Relaxed structures from a DFT study of Cr on Si's site at the Frank partial of interstitial type in Si (Fd-3m)

They can include metastable forms and reference structures, such as a clean host or a free molecule. Learned potentials proposed many of the starting structures, and made any amorphous part.

The defect in the dipole's cell (CrSi623, charge +1, net moment 2.9 μB), relaxed in r2SCAN:
624
Lattice="20.0514 -20.3168 -0.0005 20.2121 20.3168 -0.0013 0 0 15.3992" pbc="T T T"
Si 25.357 -12.394 0.019
Si 18.652 -9.756 0.02
Si 14.122 -9.156 0.01
Si 20.902 -9.008 0.036
Si 14.14 -6.766 0.044
Cr 30.322 -0.016 0.041
Si 25.569 6.79 0.029
Si 18.8 9.018 0.033
Si 25.584 9.183 -0.002
Si 21.048 9.768 0.012
Si 14.333 12.396 0.019
Si 25.373 -10.05 0.05
Si 27.66 -9.524 0.088
Si 27.658 -7.141 0.094
Si 20.93 -6.656 0.068
Si 29.921 -6.558 0.095
Si 23.212 -5.97 0.082
Si 16.375 -5.895 0.064
Si 29.964 -4.161 0.113
Si 23.261 -3.593 0.11
Si 16.39 -3.516 0.11
Si 25.561 -2.908 0.122
Si 11.802 -2.812 0.119
Si 18.67 -2.737 0.114
Si 21.048 2.749 0.108
Si 27.938 2.88 0.092
Si 23.328 3.53 0.093
Si 16.457 3.601 0.127
Si 23.336 5.912 0.052
Si 16.498 5.977 0.089
Si 9.776 6.557 0.124
Si 18.778 6.666 0.067
Si 12.042 7.137 0.108
Si 12.038 9.52 0.088
Si 14.323 10.051 0.052
Si 25.591 -0.49 0.18
Si 18.724 -0.366 0.174
Si 21.003 0.377 0.164
Si 14.169 2.892 0.158
Si 9.757 4.159 0.173
Si 27.843 0.363 0.284
Si 14.179 0.472 0.271
Si 11.915 -0.296 0.424
Si 8.29 -1.339 1.476
Si 31.549 1.49 1.509
Si 6.001 -1.136 1.605
Si 33.712 -1.114 1.685
Si 5.944 1.127 1.667
Si 33.782 1.154 1.702
Si 22.069 18.349 1.743
Si 19.725 -19.146 1.768
Si 6.382 -4.766 1.844
Si 8.501 -3.634 1.843
Si 35.822 -1.953 1.768
Si 3.832 1.956 1.751
Si 37.788 1.98 1.755
Si 22.125 16.008 1.84
Si 19.917 19.158 1.765
Si 24.113 -16.061 1.879
Si 17.554 -15.993 1.855
Si 19.751 -15.203 1.868
Si 26.44 -13.252 1.944
Si 13.102 -13.167 1.885
Si 19.753 -12.871 1.906
Si 15.281 -12.209 1.901
Si 21.988 -12.144 1.923
Si 15.285 -9.856 1.932
Si 10.812 -9.566 1.899
Si 17.512 -9.007 1.949
Si 10.858 -7.187 1.893
Si 33.334 -4.744 1.907
Si 35.629 -4.256 1.881
Si 31.23 3.746 1.878
Si 6.359 4.739 1.903
Si 33.338 4.834 1.863
Si 28.843 7.229 1.896
Si 22.198 9.03 1.94
Si 28.888 9.606 1.897
Si 24.425 9.889 1.92
Si 17.704 12.151 1.918
Si 24.431 12.247 1.887
Si 19.939 12.881 1.898
Si 13.254 13.25 1.947
Si 26.613 13.225 1.868
Si 19.931 15.212 1.86
Si 28.741 -10.442 2.018
Si 22.013 -9.808 1.958
Si 24.289 -9.182 1.977
Si 30.999 -7.492 2.013
Si 24.315 -6.818 2.005
Si 17.529 -6.647 1.985
Si 26.597 -6.207 2.022
Si 12.982 -6.028 1.972
Si 19.792 -5.875 1.997
Si 26.646 -3.801 2.047
Si 12.971 -3.592 2.034
Si 19.829 -3.512 2.032
Si 22.122 -2.785 2.039
Si 15.233 -2.735 2.043
Si 24.495 2.75 2.017
Si 19.893 3.527 2.03
Si 26.748 3.622 2.011
Si 19.921 5.891 1.994
Si 26.729 6.06 1.958
Si 13.109 6.203 2.037
Si 22.184 6.667 1.974
Si 15.39 6.823 2.011
Si 8.695 7.493 2.034
Si 15.411 9.186 1.979
Si 17.686 9.815 1.955
Si 10.957 10.442 2.014
Si 28.931 -3.176 2.075
Si 22.177 -0.41 2.077
Si 17.581 0.421 2.107
Si 24.467 0.35 2.103
Si 17.603 2.797 2.053
Si 10.791 3.153 2.132
Si 13.072 3.796 2.074
Si 15.311 -0.341 2.167
Si 28.927 -0.733 2.296
Si 10.872 0.715 2.425
Si 8.816 -0.069 3.34
Si 30.931 0.146 3.309
Si 5.021 -1.926 3.553
Si 32.542 -1.57 3.621
Si 7.14 1.594 3.589
Si 34.704 1.963 3.639
Si 20.74 -18.343 3.701
Si 2.862 -1.159 3.66
Si 36.826 -1.144 3.69
Si 2.828 1.156 3.678
Si 36.838 1.172 3.703
Si 18.913 18.35 3.7
Si 20.825 -16 3.79
Si 23.044 -15.263 3.807
Si 16.476 -15.217 3.79
Si 16.439 -12.895 3.824
Si 23.077 -12.949 3.845
Si 18.65 -12.092 3.836
Si 11.96 -10.218 3.827
Si 9.709 -6.536 3.808
Si 5.178 -4.215 3.76
Si 9.727 -4.145 3.791
Si 32.259 -3.865 3.82
Si 7.44 3.88 3.825
Si 29.982 4.205 3.808
Si 34.52 4.253 3.784
Si 29.993 6.587 3.815
Si 32.131 7.737 3.811
Si 25.583 9.185 3.849
Si 27.741 10.258 3.822
Si 21.05 12.11 3.826
Si 27.785 12.622 3.8
Si 23.262 12.92 3.808
Si 16.616 12.952 3.843
Si 23.222 15.242 3.771
Si 16.644 15.266 3.807
Si 18.86 16.008 3.784
Si 25.357 -12.393 3.869
Si 25.374 -10.048 3.9
Si 18.655 -9.751 3.871
Si 27.661 -9.522 3.939
Si 14.123 -9.156 3.86
Si 20.904 -9.005 3.886
Si 27.659 -7.139 3.948
Si 14.14 -6.766 3.894
Si 20.932 -6.653 3.919
Si 23.212 -5.967 3.932
Si 16.376 -5.894 3.913
Si 27.928 2.848 3.937
Si 23.331 3.528 3.938
Si 23.337 5.91 3.9
Si 16.499 5.977 3.939
Si 18.778 6.666 3.916
Si 25.568 6.791 3.881
Si 18.8 9.018 3.882
Si 12.037 9.521 3.937
Si 21.049 9.769 3.862
Si 14.324 10.048 3.904
Si 14.336 12.391 3.871
Si 29.925 -6.561 3.954
Si 29.948 -4.162 3.989
Si 23.264 -3.59 3.961
Si 16.391 -3.515 3.959
Si 25.555 -2.885 3.976
Si 11.802 -2.812 3.969
Si 18.673 -2.736 3.961
Si 18.735 -0.365 4.015
Si 21.021 0.377 3.999
Si 21.052 2.749 3.954
Si 14.169 2.892 4.007
Si 16.456 3.601 3.975
Si 9.756 4.159 4.023
Si 9.775 6.557 3.974
Si 12.042 7.138 3.958
Si 25.591 -0.462 4.058
Si 14.177 0.471 4.118
Si 27.871 0.324 4.17
Si 11.915 -0.297 4.272
Si 8.285 -1.339 5.327
Si 31.375 1.368 5.364
Si 5.995 -1.136 5.458
Si 5.935 1.126 5.521
Si 33.664 1.161 5.505
Si 19.749 -19.148 5.639
Si 35.831 -1.945 5.619
Si 33.724 -1.103 5.558
Si 3.821 1.954 5.609
Si 37.821 1.983 5.638
Si 22.071 18.348 5.598
Si 19.922 19.157 5.624
Si 24.111 -16.062 5.73
Si 17.561 -15.991 5.711
Si 19.755 -15.201 5.722
Si 13.085 -13.194 5.734
Si 10.859 -7.188 5.743
Si 6.381 -4.765 5.696
Si 33.329 -4.731 5.75
Si 35.625 -4.248 5.727
Si 8.5 -3.634 5.694
Si 31.198 3.668 5.709
Si 33.314 4.797 5.714
Si 28.842 7.227 5.748
Si 28.888 9.604 5.748
Si 24.43 12.248 5.738
Si 19.939 12.881 5.749
Si 26.612 13.225 5.722
Si 19.934 15.212 5.713
Si 22.128 16.006 5.692
Si 26.439 -13.253 5.794
Si 19.755 -12.87 5.758
Si 15.269 -12.224 5.751
Si 21.99 -12.143 5.774
Si 15.278 -9.867 5.783
Si 22.013 -9.807 5.808
Si 10.812 -9.566 5.75
Si 24.288 -9.182 5.827
Si 17.506 -9.014 5.799
Si 17.525 -6.652 5.835
Si 12.982 -6.028 5.823
Si 19.788 -5.879 5.847
Si 6.357 4.738 5.753
Si 19.921 5.891 5.843
Si 26.727 6.051 5.807
Si 22.184 6.667 5.822
Si 22.197 9.03 5.789
Si 15.412 9.184 5.83
Si 17.687 9.814 5.806
Si 24.424 9.89 5.771
Si 17.705 12.15 5.77
Si 13.253 13.257 5.792
Si 28.741 -10.443 5.867
Si 31.001 -7.497 5.868
Si 24.312 -6.818 5.855
Si 26.593 -6.202 5.873
Si 26.635 -3.794 5.898
Si 12.972 -3.593 5.883
Si 19.824 -3.515 5.881
Si 28.913 -3.151 5.94
Si 22.115 -2.787 5.888
Si 15.234 -2.736 5.891
Si 22.157 -0.41 5.93
Si 17.583 0.42 5.948
Si 24.485 2.749 5.869
Si 17.603 2.796 5.9
Si 19.892 3.527 5.876
Si 26.743 3.611 5.856
Si 13.073 3.796 5.923
Si 13.11 6.202 5.885
Si 15.391 6.821 5.862
Si 8.694 7.493 5.884
Si 10.958 10.439 5.865
Si 15.313 -0.341 6.012
Si 24.434 0.352 5.96
Si 10.792 3.152 5.982
Si 28.849 -0.708 6.198
Si 10.876 0.715 6.273
Si 8.821 -0.07 7.186
Si 30.853 0.084 7.23
Si 5.016 -1.924 7.407
Si 7.147 1.595 7.434
Si 32.524 -1.579 7.478
Si 2.856 -1.159 7.519
Si 2.824 1.155 7.544
Si 36.776 1.173 7.537
Si 34.617 1.941 7.467
Si 20.734 -18.345 7.577
Si 20.823 -16.002 7.645
Si 16.463 -15.228 7.64
Si 5.176 -4.213 7.612
Si 9.728 -4.146 7.641
Si 36.817 -1.142 7.551
Si 34.504 4.236 7.634
Si 23.221 15.243 7.624
Si 18.855 16.01 7.633
Si 18.906 18.354 7.556
Si 23.042 -15.264 7.659
Si 16.429 -12.906 7.674
Si 23.075 -12.95 7.696
Si 25.356 -12.394 7.719
Si 18.642 -12.099 7.686
Si 11.958 -10.227 7.677
Si 25.373 -10.05 7.75
Si 18.65 -9.758 7.721
Si 14.119 -9.162 7.71
Si 20.899 -9.01 7.736
Si 14.138 -6.77 7.744
Si 9.71 -6.537 7.658
Si 32.251 -3.873 7.672
Si 7.441 3.881 7.673
Si 29.968 4.173 7.651
Si 29.992 6.565 7.662
Si 25.568 6.79 7.729
Si 32.125 7.725 7.661
Si 18.801 9.017 7.733
Si 25.583 9.182 7.698
Si 21.049 9.768 7.713
Si 27.744 10.251 7.675
Si 21.049 12.11 7.678
Si 14.335 12.397 7.718
Si 27.787 12.617 7.652
Si 23.261 12.921 7.66
Si 16.615 12.955 7.692
Si 16.639 15.27 7.655
Si 27.659 -9.524 7.788
Si 27.655 -7.141 7.796
Si 20.925 -6.659 7.769
Si 29.921 -6.562 7.803
Si 23.204 -5.972 7.782
Si 16.373 -5.898 7.763
Si 29.937 -4.163 7.835
Si 23.25 -3.596 7.812
Si 16.388 -3.518 7.809
Si 25.536 -2.888 7.828
Si 11.803 -2.813 7.819
Si 18.668 -2.739 7.81
Si 20.995 0.377 7.846
Si 21.044 2.749 7.803
Si 27.902 2.83 7.792
Si 23.321 3.531 7.787
Si 16.458 3.6 7.825
Si 23.335 5.912 7.75
Si 16.5 5.976 7.789
Si 9.776 6.557 7.823
Si 18.779 6.665 7.767
Si 12.043 7.135 7.807
Si 12.039 9.517 7.786
Si 14.324 10.051 7.751
Si 25.533 -0.465 7.922
Si 18.719 -0.367 7.864
Si 14.17 2.892 7.856
Si 9.757 4.159 7.872
Si 27.793 0.306 8.043
Si 14.182 0.471 7.967
Si 11.918 -0.297 8.121
Si 8.292 -1.339 9.174
Si 6.004 -1.135 9.305
Si 31.34 1.341 9.256
Si 33.695 -1.109 9.427
Si 5.952 1.127 9.369
Si 33.629 1.154 9.377
Si 19.687 -19.146 9.494
Si 6.383 -4.765 9.544
Si 8.502 -3.634 9.542
Si 35.808 -1.941 9.478
Si 3.842 1.956 9.456
Si 37.736 1.971 9.499
Si 22.122 16.009 9.543
Si 22.055 18.351 9.454
Si 19.899 19.158 9.486
Si 24.114 -16.06 9.58
Si 17.544 -16.001 9.564
Si 19.743 -15.209 9.572
Si 26.441 -13.252 9.643
Si 13.08 -13.206 9.585
Si 19.746 -12.876 9.608
Si 15.262 -12.231 9.602
Si 21.982 -12.148 9.623
Si 15.274 -9.873 9.633
Si 10.811 -9.573 9.6
Si 17.502 -9.018 9.649
Si 10.859 -7.192 9.593
Si 33.327 -4.734 9.601
Si 35.621 -4.247 9.577
Si 31.185 3.649 9.556
Si 6.361 4.738 9.602
Si 33.302 4.783 9.567
Si 28.85 7.203 9.603
Si 22.198 9.029 9.64
Si 28.892 9.588 9.599
Si 24.424 9.888 9.62
Si 17.702 12.153 9.621
Si 24.43 12.246 9.587
Si 19.937 12.883 9.6
Si 26.612 13.226 9.569
Si 13.253 13.255 9.642
Si 19.928 15.215 9.564
Si 28.741 -10.444 9.716
Si 22.007 -9.813 9.658
Si 24.283 -9.188 9.676
Si 31.002 -7.504 9.712
Si 24.306 -6.825 9.703
Si 17.521 -6.657 9.684
Si 26.586 -6.21 9.722
Si 12.981 -6.031 9.673
Si 19.783 -5.884 9.697
Si 26.623 -3.804 9.742
Si 12.971 -3.594 9.733
Si 19.817 -3.52 9.732
Si 22.104 -2.791 9.739
Si 15.234 -2.737 9.742
Si 24.469 2.749 9.719
Si 19.892 3.526 9.729
Si 26.726 3.615 9.703
Si 19.922 5.89 9.694
Si 26.723 6.05 9.657
Si 13.11 6.202 9.736
Si 22.184 6.666 9.674
Si 15.391 6.823 9.711
Si 8.696 7.492 9.733
Si 15.411 9.187 9.679
Si 17.686 9.816 9.656
Si 10.958 10.434 9.712
Si 28.899 -3.161 9.784
Si 22.116 -0.414 9.78
Si 17.582 0.42 9.804
Si 24.37 0.352 9.803
Si 17.603 2.796 9.753
Si 10.793 3.152 9.831
Si 13.074 3.795 9.773
Si 15.313 -0.341 9.865
Si 28.822 -0.721 10.032
Si 10.878 0.715 10.123
Si 8.825 -0.071 11.037
Si 30.79 0.082 11.152
Si 5.024 -1.926 11.251
Si 32.485 -1.573 11.349
Si 7.153 1.595 11.287
Si 20.743 -18.344 11.399
Si 2.866 -1.159 11.36
Si 36.77 -1.145 11.425
Si 2.832 1.155 11.376
Si 36.692 1.17 11.42
Si 34.503 1.911 11.388
Si 18.871 18.358 11.416
Si 20.824 -16.002 11.49
Si 23.043 -15.264 11.507
Si 16.446 -15.239 11.491
Si 16.42 -12.915 11.525
Si 23.075 -12.95 11.545
Si 18.634 -12.105 11.536
Si 11.959 -10.23 11.526
Si 9.709 -6.537 11.506
Si 5.178 -4.215 11.46
Si 9.729 -4.146 11.49
Si 32.252 -3.874 11.523
Si 7.443 3.881 11.524
Si 29.983 4.137 11.516
Si 34.484 4.217 11.493
Si 30.004 6.54 11.521
Si 32.124 7.721 11.513
Si 25.583 9.182 11.548
Si 27.742 10.254 11.518
Si 21.05 12.109 11.526
Si 27.786 12.619 11.497
Si 23.262 12.92 11.508
Si 16.611 12.958 11.544
Si 23.221 15.242 11.47
Si 16.634 15.274 11.508
Si 18.849 16.012 11.485
Si 25.356 -12.396 11.568
Si 25.372 -10.052 11.599
Si 18.646 -9.763 11.571
Si 27.658 -9.528 11.637
Si 14.119 -9.163 11.56
Si 20.895 -9.015 11.586
Si 27.655 -7.147 11.642
Si 14.138 -6.771 11.594
Si 20.921 -6.664 11.618
Si 29.922 -6.578 11.646
Si 23.199 -5.979 11.631
Si 16.373 -5.898 11.614
Si 27.891 2.826 11.628
Si 23.324 3.53 11.644
Si 23.335 5.911 11.603
Si 16.499 5.977 11.639
Si 18.778 6.665 11.616
Si 25.568 6.789 11.58
Si 18.8 9.017 11.582
Si 12.038 9.518 11.637
Si 21.048 9.768 11.562
Si 14.323 10.052 11.602
Si 14.331 12.398 11.571
Si 29.941 -4.186 11.664
Si 23.243 -3.604 11.661
Si 16.388 -3.518 11.66
Si 25.527 -2.9 11.674
Si 11.803 -2.812 11.668
Si 18.667 -2.739 11.663
Si 25.468 -0.481 11.743
Si 18.72 -0.367 11.724
Si 20.997 0.376 11.712
Si 21.045 2.749 11.658
Si 14.17 2.892 11.707
Si 16.457 3.601 11.676
Si 9.758 4.159 11.722
Si 9.777 6.557 11.673
Si 12.044 7.136 11.657
Si 27.691 0.311 11.808
Si 14.181 0.471 11.819
Si 11.918 -0.296 11.972
Si 8.292 -1.34 13.025
Si 6.003 -1.136 13.153
Si 5.946 1.127 13.216
Si 19.728 -19.149 13.318
Si 35.731 -1.931 13.348
Si 33.591 -1.115 13.343
Si 33.431 1.145 13.296
Si 3.834 1.956 13.3
Si 37.791 1.976 13.305
Si 22.07 18.347 13.293
Si 19.92 19.157 13.318
Si 24.113 -16.061 13.428
Si 17.553 -15.998 13.406
Si 19.749 -15.204 13.418
Si 13.072 -13.217 13.437
Si 10.811 -9.568 13.447
Si 10.858 -7.189 13.441
Si 6.383 -4.766 13.393
Si 35.613 -4.244 13.429
Si 8.502 -3.635 13.392
Si 31.073 1.172 13.378
Si 31.172 3.558 13.429
Si 33.273 4.766 13.417
Si 28.848 7.219 13.44
Si 28.89 9.598 13.441
Si 24.43 12.247 13.436
Si 19.938 12.881 13.447
Si 26.613 13.225 13.418
Si 19.929 15.213 13.41
Si 22.125 16.006 13.39
Si 26.44 -13.252 13.493
Si 19.751 -12.873 13.455
Si 15.256 -12.235 13.452
Si 21.987 -12.145 13.472
Si 15.273 -9.875 13.482
Si 22.011 -9.809 13.507
Si 24.288 -9.184 13.526
Si 17.502 -9.019 13.498
Si 17.522 -6.656 13.535
Si 12.981 -6.029 13.522
Si 19.785 -5.882 13.547
Si 33.322 -4.73 13.459
Si 6.36 4.738 13.452
Si 19.921 5.891 13.544
Si 26.729 6.053 13.507
Si 22.183 6.667 13.524
Si 22.197 9.03 13.49
Si 15.411 9.186 13.528
Si 17.686 9.815 13.504
Si 24.424 9.89 13.47
Si 17.703 12.151 13.468
Si 13.248 13.258 13.495
Si 28.74 -10.445 13.566
Si 30.998 -7.503 13.565
Si 24.312 -6.82 13.551
Si 26.596 -6.209 13.569
Si 26.643 -3.8 13.584
Si 12.971 -3.593 13.583
Si 19.82 -3.518 13.583
Si 28.931 -3.157 13.595
Si 22.11 -2.79 13.591
Si 15.233 -2.735 13.592
Si 22.138 -0.413 13.645
Si 24.484 2.75 13.574
Si 17.602 2.797 13.603
Si 19.891 3.527 13.581
Si 26.744 3.615 13.553
Si 13.073 3.796 13.623
Si 13.11 6.203 13.586
Si 15.391 6.822 13.561
Si 8.695 7.492 13.583
Si 10.957 10.435 13.563
Si 28.854 -0.682 13.651
Si 15.311 -0.341 13.717
Si 17.58 0.421 13.658
Si 24.407 0.351 13.667
Si 10.792 3.153 13.682
Si 10.876 0.716 13.973
Si 8.821 -0.07 14.887
Si 5.023 -1.926 15.101
Si 7.147 1.595 15.135
Si 34.62 1.935 15.135
Si 20.743 -18.343 15.246
Si 2.865 -1.159 15.207
Si 36.812 -1.147 15.238
Si 2.83 1.155 15.226
Si 36.779 1.169 15.214
Si 18.902 18.351 15.244
Si 20.825 -16.001 15.338
Si 16.46 -15.228 15.334
Si 5.178 -4.215 15.309
Si 9.728 -4.146 15.34
Si 32.327 -1.521 15.264
Si 34.503 4.231 15.322
Si 27.786 12.619 15.347
Si 23.222 15.242 15.32
Si 18.854 16.008 15.331
Si 23.044 -15.263 15.356
Si 16.431 -12.904 15.37
Si 23.076 -12.949 15.394
Si 18.643 -12.097 15.383
Si 11.962 -10.217 15.374
Si 9.709 -6.537 15.356
Si 32.281 -3.849 15.392
Si 7.441 3.881 15.374
Si 30.002 4.209 15.357
Si 29.999 6.59 15.363
Si 32.131 7.74 15.361
Si 27.743 10.253 15.367
Si 21.05 12.109 15.375
Si 23.262 12.92 15.358
Si 16.613 12.954 15.39
Si 16.636 15.269 15.352
